First-principles data

crystal & case & functional & remark & ⁶⁷Zn NMR quadrupolar coupling parameter C_Q [MHz] & EFG asymmetry parameter η \\
\hline
InGaZnO4 (amorphous, quench rate = 270 K/ps) & Zn atom (with a share of the trapped electrons; neighbours O at 1.92, 1.93 and 2.03 Å; nearest metal In at 2.65 Å; 4.23 Å from the defect) at interstitial H (charge -1; as a hydroxyl; nearest metals Ga at 2.5 Å, Zn at 2.6 Å, Zn at 2.7 Å, In at 2.7 Å and Zn at 2.8 Å) & HSE06 on r²SCAN geometries & such values missed their lab check; a learned potential made the glass; it may ionize in a larger cell; metals trap two of the electrons, and in HSE06 such forms are almost never as stable as charge +1; includes a lasting rearrangement of the glass & -25.7 & 0.45 \\
amorphous indium gallium zinc oxide with an atomic ratio of In:Ga:Zn = 3:1:1 & Zn atom (bonded to 5 O; 3.14 Å from the defect) at an O vacancy holding one H (charge +1; as H on metal; the missing O was bonded to 2 In and 2 Zn; nearest metals Zn at 2.0 Å, In at 2.1 Å, In at 2.4 Å, Zn at 2.6 Å and Zn at 3.1 Å) & DFT (r2SCAN) & such values missed their lab check; a learned potential made the glass & -28.3 & 0.28 \\